Calculated properties

1. thallium hexafluoroantimonate (TlSbF6) in C2/m: DFT-LDA direction-averaged hole mass mh (harmonic mean) 2.043 m0
2. tantalum niobium vanadium carbide Ta2Nb3VC3 in P3m1, Ti_V defect, sublattice concentration 1/4: GAM substitution energy -0.33 eV
3. LaGa2Al4 in Cmmm, (100) surface, 10.6 Å film: r2SCAN meta-GGA average nearest-neighbor distance ⟨dNN⟩ 2.682 Å, distance between the top and bottom atomic planes of the slab 8.832 Å, shortest nearest-neighbor distance 2.448 Å
4. intermetallic Fe5CoPt4 (110) in Pmmm, 8.6 Å slab: DFT (PBEsol) average nearest-neighbor distance ⟨dNN⟩ 2.536 Å, distance between the top and bottom atomic planes of the slab 6.537 Å, shortest nearest-neighbor distance 2.396 Å